Calculated properties

α-silicon nitride (space group P31c, No. 159), carbon in an interstitial position / HSE / minimum C–N interatomic distance in charge state +2: 1.27 Å / minimum C–N interatomic distance in charge state +1: 1.23 Å / minimum C–N interatomic distance in charge state 0: 1.27 Å / minimum C–N interatomic distance in charge state -1: 1.35 Å / minimum C–N interatomic distance in charge state -2: 1.55 Å
wurtzite aluminum nitride, carbon on the aluminum site / r²SCAN / minimum C–N interatomic distance in charge state +1: 1.57 Å / carbon displacement from the lattice site in the +1 charge state: 0.02 Å / minimum C–N interatomic distance in charge state 0: 1.48 Å / carbon displacement from the lattice site in the 0 charge state: 0.63 Å / minimum C–N interatomic distance in charge state -1: 1.56 Å / carbon displacement from the lattice site in the -1 charge state: 0.98 Å
ordered In₀.₁₂₅Al₀.₈₇₅N (space group Cm, No. 8), carbon on the indium site, an ordered alloy / DD-RSH-CAM / minimum C–N interatomic distance in charge state +1: 1.56 Å / carbon displacement from the lattice site in the +1 charge state: 0.03 Å / minimum C–N interatomic distance in charge state 0: 1.47 Å / carbon displacement from the lattice site in the 0 charge state: 0.66 Å / minimum C–N interatomic distance in charge state -1: 1.57 Å / carbon displacement from the lattice site in the -1 charge state: 0.96 Å
Al₇BN₈ (space group Cm, No. 8), carbon on the nitrogen site, an ordered alloy, on the 2a site with 1 B + 3 Al neighbours at a mean 1.83 Å / DD-RSH-CAM / minimum C–N interatomic distance in charge state +3: 1.35 Å / carbon displacement from the lattice site in the +3 charge state: 1.55 Å / minimum C–N interatomic distance in charge state +2: 1.50 Å / carbon displacement from the lattice site in the +2 charge state: 0.40 Å / minimum C–B interatomic distance in charge state +1: 1.67 Å / carbon displacement from the lattice site in the +1 charge state: 0.22 Å
wurtzite indium nitride, carbon in an interstitial position / HSE / minimum C–N interatomic distance in charge state +4: 1.23 Å
ScAl7N8 (space group Cm), C on N's site, an ordered alloy, on the 4b site with 3 Al + 1 Sc neighbours at a mean 1.91 Å / DD-RSH-CAM / minimum C–N interatomic distance in charge state +5: 1.34 Å / carbon displacement from the lattice site in the +5 charge state: 1.66 Å / minimum C–N interatomic distance in charge state +4: 1.46 Å / carbon displacement from the lattice site in the +4 charge state: 1.58 Å / minimum C–N interatomic distance in charge state +3: 1.54 Å / carbon displacement from the lattice site in the +3 charge state: 1.52 Å
h-boron nitride, carbon on the boron site / DD-RSH-CAM / minimum C–N interatomic distance in charge state +1: 1.36 Å / carbon displacement from the lattice site in the +1 charge state: 0.00 Å / minimum C–N interatomic distance in charge state 0: 1.40 Å / carbon displacement from the lattice site in the 0 charge state: 0.01 Å / minimum C–N interatomic distance in charge state -1: 1.48 Å / carbon displacement from the lattice site in the -1 charge state: 0.47 Å
GaAl7N8 (space group Cm), C on Ga's site, an ordered alloy / r²SCAN / minimum C–N interatomic distance in charge state +1: 1.56 Å / carbon displacement from the lattice site in the +1 charge state: 0.01 Å / minimum C–N interatomic distance in charge state 0: 1.49 Å / carbon displacement from the lattice site in the 0 charge state: 0.62 Å / minimum C–N interatomic distance in charge state -1: 1.56 Å / carbon displacement from the lattice site in the -1 charge state: 0.97 Å